Simulation summary

According to r2SCAN, Ba5PdCd2 (space group Fmmm) has a cell volume per atom of 42.0 A^3/atom.
At the r2SCAN+rVV10 level, LiAuI2 (space group P3221) shows a cell volume per atom of 32.1 A^3/atom.
At the r2SCAN+rVV10 level, chalcopyrite LiGaTe2 shows a cell volume per atom of 29.5 A^3/atom.
According to r2SCAN, LaCu2Zn3 (space group P6/mmm) has a cell volume per atom of 16.8 A^3/atom.
At the r2SCAN+U level, TlTiCl3 (space group P-1) shows a cell volume per atom of 26.6 A^3/atom.
According to r2SCAN, BCN (space group P3m1) has a cell volume per atom of 5.8 A^3/atom.
According to r2SCAN, LaNiSi2 (space group Cmcm) has a cell volume per atom of 18.0 A^3/atom.
At the r2SCAN level, CsCoAlO4 (space group Pna21) shows a cell volume per atom of 17.6 A^3/atom.
At the r2SCAN+rVV10 level, (C2H8N)2(Br2)Br2 (space group Pmna) shows a cell volume per atom of 11.7 A^3/atom.
According to r2SCAN, La2ZnSi2 (space group P63/mmc) has a cell volume per atom of 25.7 A^3/atom.
At the PBE+U level, BeFe2O4 (space group Fd-3m) shows a cell volume per atom of 9.6 A^3/atom.
At the r2SCAN level, Cu4Mn3ThO12 (space group Im-3) shows a cell volume per atom of 10.0 A^3/atom.
According to PBE, ScBe2C2 (space group P-3m1) has a cell volume per atom of 9.1 A^3/atom.
According to r2SCAN, Bi3O3(OH)F2 (space group P1) (no spin) has a cell volume per atom of 17.2 A^3/atom.
According to r2SCAN+rVV10, Hg2P2Se5S (space group Cc) has a cell volume per atom of 25.1 A^3/atom.
At the r2SCAN level, Na3FeO4 (space group Pmn21) shows a cell volume per atom of 12.5 A^3/atom.
According to r2SCAN+rVV10, Cs2NaInCl6 (space group Fm-3m) has a cell volume per atom of 28.6 A^3/atom.
According to r2SCAN, HoCuSb2 (space group P4/nmm) has a cell volume per atom of 22.5 A^3/atom.
According to r2SCAN, LiCu3S2 (space group P1) has a cell volume per atom of 17.7 A^3/atom.
According to HSE06, Hf2Ta2O9 (space group P1) has a cell volume per atom of 10.3 A^3/atom.
According to r2SCAN+U, CrWF6 (space group R-3) has a cell volume per atom of 12.9 A^3/atom.
According to PBE, LaYAl2O6 (space group C2/c) (no spin) has a cell volume per atom of 13.7 A^3/atom.
At the r2SCAN level, Ba4Fe3CrO8 (space group P4/mmm) shows a cell volume per atom of 15.6 A^3/atom.
At the r2SCAN+rVV10 level, NaFe2VS4 (space group Cm) shows a cell volume per atom of 21.5 A^3/atom.